{"formula": "Zr2WMo3N6", "sg": "P3m1", "case": "-1% biaxial strain in the (11-20) plane", "xc": "PET-OMat-S (machine-learned potential)", "total energy per atom referenced to zero strain [meV per atom]": 3.973, "half-trace of the in-plane stress tensor (compression negative) [GPa]": -5.929}
{"formula": "stannite Cu2HgGeS4", "sg": "I-42m", "case": "+1.5% biaxial strain in the (001) plane", "xc": "SevenNet-0+D3(BJ) (machine-learned potential)", "total energy per atom referenced to zero strain [meV per atom]": 1.719, "half-trace of the in-plane stress tensor (compression negative) [GPa]": 0.934}
{"formula": "AsClF4Sn4", "sg": "Cm, #8", "case": "ε_biax = +1% in the (010) plane", "xc": "rev-vdW-DF2", "total energy per atom referenced to zero strain [meV per atom]": 0.267, "half-trace of the in-plane stress tensor (compression negative) [GPa]": 0.478}
{"formula": "half-Heusler TaFeSb", "sg": "F-43m", "case": "+1.5% uniaxial strain along [110]", "xc": "GGA-PBE", "total energy per atom referenced to zero strain [meV per atom]": 2.547, "longitudinal stress in uniaxial tension (+) or compression (−) [GPa]": 3.152}
{"formula": "CdO6Zn5", "sg": "P3m1, #156", "case": "ε_biax = -1% in the (0001) plane", "xc": "GGA-PBE", "total energy per atom referenced to zero strain [meV per atom]": 1.509, "half-trace of the in-plane stress tensor (compression negative) [GPa]": -1.878}
{"formula": "Ag3CuNi2Sn2", "sg": "P-4m2, #115", "case": "ε_biax = +0.8% in the (001) plane", "xc": "SevenNet-0 (machine-learned potential)", "total energy per atom referenced to zero strain [meV per atom]": 0.370, "half-trace of the in-plane stress tensor (compression negative) [GPa]": 0.428}
{"formula": "Al3InP4", "sg": "Amm2, #38", "case": "uniaxial [100] strain of +0.75%", "xc": "AM05", "total energy per atom referenced to zero strain [meV per atom]": 0.476, "longitudinal stress in uniaxial tension (+) or compression (−) [GPa]": 0.878}
{"formula": "orthorhombic InS", "case": "+1.5% shear, axes [100] and [001]", "xc": "SevenNet-0 (machine-learned potential)", "remark": "doubtful: it relaxed to a cell whose proportions differ from the given one's by over 8%", "total energy per atom referenced to zero strain [meV per atom]": 0.184, "shear stress [GPa]": 0.142}
{"formula": "Ge2Sb2SeTe4", "sg": "Cm", "case": "-0.8% biaxial strain in the (001) plane", "xc": "GGA-PBEsol", "total energy per atom referenced to zero strain [meV per atom]": 1.389, "half-trace of the in-plane stress tensor (compression negative) [GPa]": -0.888}
{"formula": "As3Ga5P2", "sg": "Imm2, #44", "case": "uniaxial [010] strain of +1%", "xc": "GGA-PBEsol", "total energy per atom referenced to zero strain [meV per atom]": 0.763, "longitudinal stress in uniaxial tension (+) or compression (−) [GPa]": 1.210}
{"formula": "O4TaTi", "sg": "Cmmm, #65", "case": "(100) in-plane biaxial strain of +1.5%, no out-of-plane cell relaxation", "xc": "MACE-MPA-0 (machine-learned potential)", "total energy per atom referenced to zero strain [meV per atom]": 6.539, "half-trace of the in-plane stress tensor (compression negative) [GPa]": 5.809}
{"formula": "TiSiO4", "sg": "Cmmm", "case": "-0.75% uniaxial strain along [100]", "xc": "RPBE", "total energy per atom referenced to zero strain [meV per atom]": 0.681, "longitudinal stress in uniaxial tension (+) or compression (−) [GPa]": -2.873}
{"formula": "GeSe2Sn", "case": "nanosheet, in-plane strain: +3%, biaxial", "xc": "rev-vdW-DF2", "total energy per atom referenced to zero strain [meV per atom]": 10.48, "avg. in-plane σ_2D (tension > 0) [N/m]": 2.463}
{"formula": "MoSe4W", "case": "nanosheet, uniaxially strained by +2.4% along a shortest lattice vector", "xc": "GGA-PBEsol", "total energy per atom referenced to zero strain [meV per atom]": 5.978, "2D uniaxial stress σ (positive in tension) [N/m]": 2.566}
{"formula": "α-Ga2O3", "sg": "R-3c", "case": "+1% biaxial strain in the (0001) plane", "xc": "PET-OMAD-S (machine-learned potential)", "total energy per atom referenced to zero strain [meV per atom]": 2.602, "half-trace of the in-plane stress tensor (compression negative) [GPa]": 4.259}
{"formula": "CoO2Pt", "sg": "R-3m, #166", "case": "under uniaxial strain of +3% in the [0001] direction, other dimensions fixed", "xc": "PET-OMat-S (machine-learned potential)", "total energy per atom referenced to zero strain [meV per atom]": 16.08, "longitudinal stress in uniaxial tension (+) or compression (−) [GPa]": 15.83}
{"formula": "TaNbN2", "sg": "P-3m1", "case": "+1.5% shear strain between [1-100] and [0001]", "xc": "MACE-MPA-0 (machine-learned potential)", "total energy per atom referenced to zero strain [meV per atom]": 1.201, "shear stress [GPa]": 2.371}
{"formula": "Al2Ga2InSb5", "sg": "Cm, #8", "case": "(010) in-plane biaxial strain of +2.4%, no out-of-plane cell relaxation", "xc": "PET-OMAD-S (machine-learned potential)", "total energy per atom referenced to zero strain [meV per atom]": 11.65, "half-trace of the in-plane stress tensor (compression negative) [GPa]": 2.482}
{"formula": "wurtzite GaAs", "sg": "P63mc", "case": "+3.6% uniaxial strain along [11-20]", "xc": "DFT-LDA", "total energy per atom referenced to zero strain [meV per atom]": 9.971, "longitudinal stress in uniaxial tension (+) or compression (−) [GPa]": 3.841}
{"formula": "CaIn2Si2", "sg": "P4mm, #99", "case": "uniaxial [001] strain of +1.5%", "xc": "GGA-PBEsol", "total energy per atom referenced to zero strain [meV per atom]": 0.835, "longitudinal stress in uniaxial tension (+) or compression (−) [GPa]": 0.828}
{"formula": "Cd4SSeTe2", "sg": "P3m1", "case": "-0.75% biaxial strain in the (0001) plane", "xc": "Stillinger-Weber (force field)", "total energy per atom referenced to zero strain [meV per atom]": 0.983, "half-trace of the in-plane stress tensor (compression negative) [GPa]": -0.702}
{"formula": "B3 AlSb", "case": "(001) in-plane biaxial strain of -3.6%, no out-of-plane cell relaxation", "xc": "PET-MAD-S 1.6+D3(BJ) (machine-learned potential)", "total energy per atom referenced to zero strain [meV per atom]": 28.77, "half-trace of the in-plane stress tensor (compression negative) [GPa]": -4.758}
{"formula": "β-quartz O2Si", "case": "uniaxial [1-100] strain of +1.5%", "xc": "non-SCC DFTB (tight binding)", "total energy per atom referenced to zero strain [meV per atom]": 1.133, "longitudinal stress in uniaxial tension (+) or compression (−) [GPa]": 1.891}
{"formula": "Ti2Ta2NbCo5", "sg": "P4/mmm", "case": "+3% biaxial strain in the (110) plane", "xc": "PET-OMAD-S (machine-learned potential)", "total energy per atom referenced to zero strain [meV per atom]": 14.07, "half-trace of the in-plane stress tensor (compression negative) [GPa]": 5.266}
{"formula": "NbSi6Ta2", "sg": "C222, #21", "case": "ε_biax = +0.8% in the (100) plane", "xc": "PET-OMat-S (machine-learned potential)", "total energy per atom referenced to zero strain [meV per atom]": 2.435, "half-trace of the in-plane stress tensor (compression negative) [GPa]": 3.252}
{"formula": "K3BiNb2O9", "sg": "P4mm", "case": "+3.6% biaxial strain in the (001) plane", "xc": "GGA-PBE", "remark": "doubtful", "total energy per atom referenced to zero strain [meV per atom]": 33.26}
{"formula": "GePtRuSi", "sg": "P21, #4", "case": "ε_biax = -1.5% in the (010) plane", "xc": "GGA-PBE", "total energy per atom referenced to zero strain [meV per atom]": 4.759, "half-trace of the in-plane stress tensor (compression negative) [GPa]": -3.505}
{"formula": "LaO7ScSi2", "sg": "C2, #5", "case": "ε_biax = +1.6% in the (010) plane", "xc": "PET-MAD-S 1.6+D3(BJ) (machine-learned potential)", "total energy per atom referenced to zero strain [meV per atom]": 4.782, "half-trace of the in-plane stress tensor (compression negative) [GPa]": 3.813}
{"formula": "Ag3As", "sg": "Pmm2", "case": "-2% biaxial strain in the (001) plane", "xc": "PET-MAD-S 1.6 (machine-learned potential)", "total energy per atom referenced to zero strain [meV per atom]": 4.778, "half-trace of the in-plane stress tensor (compression negative) [GPa]": -2.194}
{"formula": "InGaSe2", "case": "sheet, +4% biaxial strain in its plane", "xc": "GGA-PBEsol", "total energy per atom referenced to zero strain [meV per atom]": 22.51, "avg. in-plane σ_2D (tension > 0) [N/m]": 2.677}
{"formula": "CdHgS2", "sg": "R3m, #160", "case": "(0001) in-plane biaxial strain of +2.4%, no out-of-plane cell relaxation", "xc": "GGA-PBE", "total energy per atom referenced to zero strain [meV per atom]": 10.22, "half-trace of the in-plane stress tensor (compression negative) [GPa]": 2.611}
{"formula": "PtSbSr", "sg": "P-6m2, #187", "case": "ε_biax = -0.75% in the (0001) plane", "xc": "PET-OMat-S (machine-learned potential)", "total energy per atom referenced to zero strain [meV per atom]": 1.426, "half-trace of the in-plane stress tensor (compression negative) [GPa]": -1.130}